r2SCAN meta-GGA run on ZrW4Mo5 in P4/mmm, (101) surface, 9.3 Å film finished: ⟨d_NN⟩ = 2.640 angstrom, vertical distance between the film's topmost and bottommost nuclei = 8.479 angstrom, minimum nearest-neighbour distance = 2.514 angstrom
HSE06 hybrid DFT run on CuAg₇(110) surface in No. 123, 8.1 Å film (remark: doubtful) finished: near-Fermi-level density of states (DOS, window half-width ≈ 0.2 eV) = 0.266 states/eV per atom
rev-vdW-DF2 run on ScHf3N4 in Pm-3m finished: calculated bandgap energy = 0.0 eV
r2SCAN meta-GGA run on Mo₃W₅Ta in No. 2 finished: unit cell dimension a = 5.265 angstrom, cell length b = 7.095 angstrom, cell length c = 8.260 angstrom
DFT (PBEsol) run on AlIn₅As₅Sb in No. 156, neutral In interstitial (Inᵢ), 36-atom cell, from the pure elements finished: defect formation enthalpy ΔH_f = 1.9 eV
rVV10 run on HgPF6Br in P1, sheet, 1 layer finished: formation energy from the elements = -2.0 eV atom⁻¹
r2SCAN meta-GGA run on AuNaI₃ in No. 12 finished: formation energy from the elements = -0.8 eV atom⁻¹
HSE06 hybrid DFT run on PbLi₂K₂O₄ in No. 12, neutral Li interstitial (Liᵢ), 27-atom cell (remark: doubtful) finished: calculated width of the largest electronic gap close to E_F = 2.597 eV